With transition-state theory with Eckart tunneling on ωB97M-V//ωB97X-D3(BJ), we obtain for the gas-phase reaction Si(CH3)2(N(CH3)2)2 + C6H5OH → Si(CH3)2(OC6H5)(N(CH3)2) + HN(CH3)2 (second reactant: a molecular model of a phenolic hydroxyl; surface modeled: an oxidised carbon mask, or a resist) (remark: not checked against measurements; part of the path wasn't followed, so the barrier may be higher) a log10 of the ratio of reaction rate to collision rate at 100 °C in the high-pressure limit of -13.9, a log10 of the ratio of reaction rate to collision rate at 200 °C in the high-pressure limit of -12.6, a log10 of the ratio of reaction rate to collision rate at 300 °C in the high-pressure limit of -11.7 and a log10 of the ratio of reaction rate to collision rate at 400 °C in the high-pressure limit of -11.0.

Calculations on the reaction Mo(PhEt)2 → C16H19Mo* + H* (by C-H scission; Mo(PhEt)2 = bis(ethylbenzene)molybdenum) at a full inhibitor layer of (dimethylamino)trimethylsilane (bound by SiMe3(NMe2) → SiC5H14N* + ½ H2; 2.0 per nm²), less one molecule per cell, on bare Mo(110) (1.54 nm² cell, gas at 10 Pa) with transition-state theory on rev-vdW-DF2//r2SCAN+rVV10 (remark: not checked against measurements; a structure isn't fully relaxed; with estimated vibrations) yield a log10 γ (γ = reaction probability per collision) at 250 °C of 0.0.

With transition-state theory with Eckart tunneling on ωB97M-V//ωB97X-D3(BJ), we obtain for the gas-phase oxygen transfer RhCl(CO)2 + N2O → RhOCl(CO)2 + N2 (remark: this method missed its lab check on rates; needs a change of spin, so may be far slower) a log10(k$_{∞}$/k$_{coll}$) at 100 °C on the singlet surface of -19.3, a log10(k$_{∞}$/k$_{coll}$) at 200 °C on the singlet surface of -16.0, a log10(k$_{∞}$/k$_{coll}$) at 300 °C on the singlet surface of -13.9 and a log10(k$_{∞}$/k$_{coll}$) at 400 °C on the singlet surface of -12.3.

With transition-state theory with Eckart tunneling on ωB97M-V//ωB97X-D3(BJ), we obtain for the gas-phase reaction Ga(C$_{2}$H$_{5}$)$_{3}$ + N$_{2}$H$_{4}$ → Ga(NH$_{2}$NH)(C$_{2}$H$_{5}$)$_{2}$ + C$_{2}$H$_{6}$ (remark: this method missed its lab check on rates) a log10 of the ratio of reaction rate to collision rate at 100 °C in the high-pressure limit of -13.6, a log10 of the ratio of reaction rate to collision rate at 200 °C in the high-pressure limit of -12.0, a log10 of the ratio of reaction rate to collision rate at 300 °C in the high-pressure limit of -10.8 and a log10 of the ratio of reaction rate to collision rate at 400 °C in the high-pressure limit of -10.0.

With transition-state theory with Eckart tunneling on ωB97M-V//ωB97X-D3(BJ), we obtain for the bimolecular gas-phase exchange IrF$_{6}$ + SiCl$_{4}$ → IrClF$_{5}$ + SiCl$_{3}$F (remark: not checked against measurements; strong spin-orbit coupling is left out) a log10 of the ratio of reaction rate to collision rate at 100 °C in the high-pressure limit of -18.2, a log10 of the ratio of reaction rate to collision rate at 200 °C in the high-pressure limit of -15.2, a log10 of the ratio of reaction rate to collision rate at 300 °C in the high-pressure limit of -13.2 and a log10 of the ratio of reaction rate to collision rate at 400 °C in the high-pressure limit of -11.7.

Calculations on the gas-phase ligand exchange SiCl4 + SiH2Cl2 → SiHCl3 + SiHCl3 with transition-state theory with Eckart tunneling on ωB97M-V//ωB97X-D3(BJ) (remark: not checked against measurements) yield a log10 of the ratio of reaction rate to collision rate at 100 °C in the high-pressure limit of -31.3, a log10 of the ratio of reaction rate to collision rate at 200 °C in the high-pressure limit of -25.8, a log10 of the ratio of reaction rate to collision rate at 300 °C in the high-pressure limit of -22.3 and a log10 of the ratio of reaction rate to collision rate at 400 °C in the high-pressure limit of -19.8.

Calculations on the gas-phase reaction TaBr$_{5}$ + HCl → TaBr$_{4}$Cl + HBr with transition-state theory with Eckart tunneling on ωB97M-V//ωB97X-D3(BJ) (remark: this method missed its lab check on rates) yield a log10 of the ratio of reaction rate to collision rate at 100 °C in the high-pressure limit of -6.7, a log10 of the ratio of reaction rate to collision rate at 200 °C in the high-pressure limit of -6.1, a log10 of the ratio of reaction rate to collision rate at 300 °C in the high-pressure limit of -5.7 and a log10 of the ratio of reaction rate to collision rate at 400 °C in the high-pressure limit of -5.4.

Calculations on the bimolecular gas-phase exchange BCl$_{3}$ + SiH$_{2}$Cl$_{2}$ → BHCl$_{2}$ + SiHCl$_{3}$ with transition-state theory with Eckart tunneling on ωB97M-V//ωB97X-D3(BJ) (remark: not checked against measurements) yield a log10 of the ratio of reaction rate to collision rate at 100 °C in the high-pressure limit of -18.6, a log10 of the ratio of reaction rate to collision rate at 200 °C in the high-pressure limit of -15.8, a log10 of the ratio of reaction rate to collision rate at 300 °C in the high-pressure limit of -13.9 and a log10 of the ratio of reaction rate to collision rate at 400 °C in the high-pressure limit of -12.6.

Calculations on gas-phase ligand exchange between RhF₆ and AlCl₃ to form RhClF₅ and AlCl₂F with transition-state theory with Eckart tunneling on ωB97M-V//ωB97X-D3(BJ) (remark: not checked against measurements; in ωB97M-V at 300 °C it's limited by collisions, so only an upper bound; a lower saddle may exist; overstated, as the saddle lies below the reactants; the pair may be trapped as a complex) yield a log10 of the ratio of reaction rate to collision rate at 100 °C in the high-pressure limit of 0.0, a log10 of the ratio of reaction rate to collision rate at 200 °C in the high-pressure limit of 0.0, a log10 of the ratio of reaction rate to collision rate at 300 °C in the high-pressure limit of 0.0 and a log10 of the ratio of reaction rate to collision rate at 400 °C in the high-pressure limit of 0.0.

Calculations on the gas-phase abstraction pathway from Si$_{2}$H$_{6}$ + H to SiH$_{3}$SiH$_{2}$ + H$_{2}$ with transition-state theory with Eckart tunneling on ωB97M-V//ωB97X-D3(BJ) yield a log10 of the ratio of reaction rate to collision rate at 100 °C in the high-pressure limit of -3.0, a log10 of the ratio of reaction rate to collision rate at 200 °C in the high-pressure limit of -2.6, a log10 of the ratio of reaction rate to collision rate at 300 °C in the high-pressure limit of -2.3 and a log10 of the ratio of reaction rate to collision rate at 400 °C in the high-pressure limit of -2.1.

With transition-state theory on r2SCAN+rVV10, we obtain for the reaction RuO4 → RuO3* + O* at a full inhibitor layer of thiophene (bound by thiophene → C4H3S* + ½ H2; 3.9 per nm²), less one molecule per cell, on pristine TiN(100) (1.78 nm² cell, gas at 10 Pa) (remark: not checked against measurements; an unconfirmed saddle; its electronic state is in doubt; other bonds change too; with estimated vibrations) a log10 γ (γ = reaction probability per collision) at 250 °C of 0.0.

With transition-state theory with Eckart tunneling on ωB97M-V//ωB97X-D3(BJ), we obtain for the abstraction ZrCl$_{4}$(g) + SiCl$_{3}$(g) → ZrCl$_{3}$(g) + SiCl$_{4}$(g) (remark: not checked against measurements) a log10 of the ratio of reaction rate to collision rate at 100 °C in the high-pressure limit of -8.6, a log10 of the ratio of reaction rate to collision rate at 200 °C in the high-pressure limit of -7.9, a log10 of the ratio of reaction rate to collision rate at 300 °C in the high-pressure limit of -7.5 and a log10 of the ratio of reaction rate to collision rate at 400 °C in the high-pressure limit of -7.2.